DFT results

DFT-r2SCAN run on TiVSnC [P63mc] (remark: the magnetic order is undecided) finished: maximum on-site magnetic moment = 0.47 μ_B, saturation magnetic polarisation Js = 0.00 T, Fermi-level spin polarization magnitude = 0.00 %, magnetic energy difference ΔE = E_other − EFM (lowest-energy other order) = -2 meV per magnetic atom
vdW-DF3-opt2 run on Ba2RhAg [P63/mmc] finished: net magnetic moment μ = 0.0 μ_B/atom
DFT-HSE06 run on NdTa3O9 [P21/m] (remark: 4f levels left out) finished: computed energy band gap = 4.1 eV
DFT-r2SCAN run on Pa2Pt [Fmmm], (131) surface finished: work function φ = 3.5 eV
r2SCAN+U run on lithium nickel vanadate [Imma] finished: maximum on-site magnetic moment = 1.68 μ_B, saturation magnetic polarisation Js = 0.00 T, magnetic energy difference ΔE = E_other − EFM (lowest-energy other order) = -3 meV per magnetic atom
DFT-r2SCAN run on rippite (KNbSi2O7) finished: κph,a (300 K, r2SCAN BTE) = 2.25 W m-1 K-1, BTE-calculated b-direction phonon thermal conductivity κph at 300 K in r2SCAN = 2.25 W m-1 K-1, κph ∥ c (300 K, BTE, r2SCAN) = 1.57 W m-1 K-1, κ-weighted median phonon MFP (r2SCAN, BTE, 300 K) = 3.2 nm, isotopically pure average lattice thermal conductivity at 300 K (r2SCAN, BTE) = 2.06 W m-1 K-1, Γ_4ph/Γ_total of heat-carrying phonons at 300 K (r2SCAN, BTE) = 23.9 %
DFT-r2SCAN run on Fe7GaAl4(010) surface [Cm] finished: work function φ = 4.5 eV
Boltzmann equation in r2SCAN+rVV10 run on IrSb6O12 [R-3] finished: off-diagonal fraction κOD/κL at 300 K (BTE, r2SCAN) = 10.00 %, average phonon linewidth-to-frequency ratio at 300 K from the Boltzmann transport equation with r2SCAN = 2.00 %
r2SCAN with the coupling to phonons run on niobium(III) oxide [C2/c] finished: r2SCAN Sommerfeld coefficient = 3.35 mJ/(mol K²)
Boltzmann equation in PET-MAD, on a structure that the potential relaxed and DFT didn't, with Bi's mass set to 45 run on CaBi2Te4 [C2/m], temperature: 300, mass of: Bi, mass: 45.0 finished: orientationally averaged κph at T = 300 K from the BTE with a machine-learned force field and an artificial mass for one element = 2.14 W m-1 K-1, largest principal value of the MLIP-BTE lattice thermal conductivity tensor at 300 K after mass substitution on one element = 3.02 W m-1 K-1, lowest directional κL at 300 K from the phonon Boltzmann transport equation using a machine-learning interatomic potential, with one element's mass modified = 1.30 W m-1 K-1, lattice thermal conductivity anisotropy ratio κ_max/κ_min at 300 K (BTE, machine-learned potential, one element's mass changed) = 2.32, average isotopically pure lattice thermal conductivity at 300 K (BTE, machine-learning potential, atomic mass of one element changed) = 2.15 W m-1 K-1, phonon ⟨Γ/ω⟩ at 300 K (MLIP, BTE, modified mass for one element) = 2.68 %
G₀W₀@r2SCAN run on LaYO2(O2) [Cm], start: r²SCAN finished: minimum over k of Ec(k) − Ev(k) in r2SCAN-based G0W0 = 6.28 eV, lowest direct bandgap relative to the fundamental bandgap (one-shot GW from r2SCAN) = 0.13 eV
r2SCAN+rVV10 run on magnetoplumbite-type strontium hexaaluminate finished: heat of formation = -3.4 eV/atom
r2SCAN with independent particles and G0W0's gap run on ordered Ge0.25Si0.75 [I-42d] finished: spread in the absorption edge across light polarizations = 0.27 eV, independent-particle electronic dielectric constant = 11.23, photovoltaic efficiency limit for an absorber thickness of 500 nm = 4.3 %, absorption coefficient at 589 nm = 0.00 per μm
DFT-r2SCAN run on GaV3O9 [C2/c], (100) surface finished: surface energy γ = 0.7 J/m²
DFT-r2SCAN run on La2SiP [Cmcm] (remark: without scattering by electrons; metallic, and in good metals electrons carry most of the heat; the lattice part leaves out scattering by electrons, so may be too high) finished: κph,a (300 K, r2SCAN BTE) = 12.35 W m-1 K-1, BTE-calculated b-direction phonon thermal conductivity κph at 300 K in r2SCAN = 4.01 W m-1 K-1, κph ∥ c (300 K, BTE, r2SCAN) = 11.38 W m-1 K-1, isotopically pure average lattice thermal conductivity at 300 K (r2SCAN, BTE) = 9.26 W m-1 K-1, largest eigenvalue of κ_lat (r2SCAN, phonon BTE, T = 300 K) = 12.35 W m-1 K-1
r2SCAN, with a whole hole run on Sr3AlO4F [I4/mcm], element: F, hole: whole finished: F K-edge energy at the first inflection point (full core hole) = 689.2 eV, photon energy of the first F K-edge NEXAFS peak (FCH) = 689.8 eV, σ_abs at the first F K-edge XAS peak (FCH) = 1.011 Mb, position of the most intense feature in the fluorine K-edge spectrum calculated with a full 1s hole = 689.8 eV